Calculated properties

At the r2SCAN meta-GGA level, Ti4TaNi5Sn5 [R3m, rhombohedral] shows a permittivity at 633 nm (ε1) of 19 and a permittivity at 633 nm (ε2) of 27.
At the r²SCAN+rVV10 level, BaPdSnBi [Cmcm, orthorhombic] shows a permittivity at 633 nm (ε1) of -4.5 and a permittivity at 633 nm (ε2) of 17.
According to r2SCAN meta-GGA, SrCaPd4Ge2 [P-6m2, hexagonal] has a permittivity at 633 nm (ε1) of -4.3 and a permittivity at 633 nm (ε2) of 5.3.
At the r2SCAN meta-GGA level, W2Ni5Ir2 [P-1] shows a permittivity at 633 nm (ε1) of 1.7 and a permittivity at 633 nm (ε2) of 32.
At the r2SCAN meta-GGA level, SrRuRhP2 [I-4m2] shows a permittivity at 633 nm (ε1) of 3.1 and a permittivity at 633 nm (ε2) of 14.
According to r2SCAN meta-GGA, YPdSn [Pnma] has a permittivity at 633 nm (ε1) of 0.86 and a permittivity at 633 nm (ε2) of 14.
At the r2SCAN meta-GGA level, CrFeB2 [Amm2, orthorhombic] shows a permittivity at 633 nm (ε1) of 3.5 and a permittivity at 633 nm (ε2) of 25.
At the r2SCAN meta-GGA level, AlRhO2 [P63/mmc, hexagonal] shows a permittivity at 633 nm (ε1) of -4.2 and a permittivity at 633 nm (ε2) of 2.7.
At the r2SCAN meta-GGA level, NiPt3 [R-3m, rhombohedral] shows a permittivity at 633 nm (ε1) of -17 and a permittivity at 633 nm (ε2) of 22.
According to r2SCAN meta-GGA, PdAgZn3 [P21/m, monoclinic] has a permittivity at 633 nm (ε1) of -17 and a permittivity at 633 nm (ε2) of 12.
According to r2SCAN meta-GGA, La3Pd4Al4 [Immm, orthorhombic] has a permittivity at 633 nm (ε1) of -2.8 and a permittivity at 633 nm (ε2) of 17.
At the r2SCAN meta-GGA level, LaTiPO [P4/nmm, tetragonal] shows a permittivity at 633 nm (ε1) of 4.5 and a permittivity at 633 nm (ε2) of 2.7.
At the r2SCAN meta-GGA level, MgNiRh4In2 [P4/mmm, tetragonal] shows a permittivity at 633 nm (ε1) of -3.5 and a permittivity at 633 nm (ε2) of 24.
According to r2SCAN meta-GGA, BaPd2Ge2 [I4/mmm, tetragonal] has a permittivity at 633 nm (ε1) of -8.7 and a permittivity at 633 nm (ε2) of 16.
According to r2SCAN meta-GGA, Ni2TaIn [P4/mmm] has a permittivity at 633 nm (ε1) of 12 and a permittivity at 633 nm (ε2) of 15.
According to r2SCAN meta-GGA, YMg2GaGe2 [Pmc21] has a permittivity at 633 nm (ε1) of 2.4 and a permittivity at 633 nm (ε2) of 25.
According to r2SCAN meta-GGA, MgHf2Cu2 [P4/mbm, tetragonal] has a permittivity at 633 nm (ε1) of -4.6 and a permittivity at 633 nm (ε2) of 20.
According to r²SCAN+rVV10, ordered LaSe0.5S0.5 [P4/mmm, tetragonal] has a permittivity at 633 nm (ε1) of -2.3 and a permittivity at 633 nm (ε2) of 2.2.
According to r²SCAN+rVV10, BiPdTe [P213, cubic] has a permittivity at 633 nm (ε1) of 1.4 and a permittivity at 633 nm (ε2) of 22.
At the r2SCAN meta-GGA level, LuAu2 [I4/mmm, tetragonal] shows a permittivity at 633 nm (ε1) of 6.5 and a permittivity at 633 nm (ε2) of 27.
According to r2SCAN meta-GGA, La2RuIr3Si4 [P-4m2, tetragonal] has a permittivity at 633 nm (ε1) of 5.3 and a permittivity at 633 nm (ε2) of 13.
According to r2SCAN meta-GGA, Ca5Pd2Pt [I4/mcm] has a permittivity at 633 nm (ε1) of -6.9 and a permittivity at 633 nm (ε2) of 12.
At the r2SCAN meta-GGA level, La3YAl2 [Pmc21, orthorhombic] shows a permittivity at 633 nm (ε1) of -5.5 and a permittivity at 633 nm (ε2) of 24.
According to r2SCAN meta-GGA, ScMnRhPd [F-43m, cubic] has a permittivity at 633 nm (ε1) of -4.1 and a permittivity at 633 nm (ε2) of 13.
According to r2SCAN meta-GGA, Y3Ag [Pnma, orthorhombic] has a permittivity at 633 nm (ε1) of -3.4 and a permittivity at 633 nm (ε2) of 20.
According to r²SCAN+rVV10, Ba2PdBi2 [C2/m, monoclinic] has a permittivity at 633 nm (ε1) of 9.1 and a permittivity at 633 nm (ε2) of 11.
According to r2SCAN meta-GGA, MgZr4In [Cmmm, orthorhombic] has a permittivity at 633 nm (ε1) of -0.30 and a permittivity at 633 nm (ε2) of 22.
According to r2SCAN meta-GGA, Sc2CuSn6 [Cmmm, orthorhombic] has a permittivity at 633 nm (ε1) of -9.9 and a permittivity at 633 nm (ε2) of 32.
At the r2SCAN meta-GGA level, YSc2Mg8 [C2/m, monoclinic] shows a permittivity at 633 nm (ε1) of -10 and a permittivity at 633 nm (ε2) of 18.
At the r2SCAN meta-GGA level, AgMnOTe [P4/nmm, tetragonal] shows a permittivity at 633 nm (ε1) of 3.9 and a permittivity at 633 nm (ε2) of 0.86.
At the r2SCAN meta-GGA level, Sc2Mg2Ir4B [I4/mmm, tetragonal] shows a permittivity at 633 nm (ε1) of 1.8 and a permittivity at 633 nm (ε2) of 22.
At the r2SCAN meta-GGA level, VMnNi6 [P4/mmm, tetragonal] shows a permittivity at 633 nm (ε1) of -9.7 and a permittivity at 633 nm (ε2) of 43.